[r2SCAN] Ti2SiAs3 (P-4m2): intrinsic London penetration depth = 67 nm, ξ_0 (clean limit, r2SCAN + any SOC correction) = 967 nm, r2SCAN λ⟨ω²⟩ with spin-orbit correction where applied = 229 meV², Allen-Dynes logarithmic average frequency ω_ln (r2SCAN, any SOC correction included) = 18.6 meV
[r2SCAN] BaPd3Ge (Imma): intrinsic London penetration depth = 67 nm, ξ_0 (clean limit, r2SCAN + any SOC correction) = 1464 nm, r2SCAN λ⟨ω²⟩ with spin-orbit correction where applied = 71 meV², Allen-Dynes logarithmic average frequency ω_ln (r2SCAN, any SOC correction included) = 9.8 meV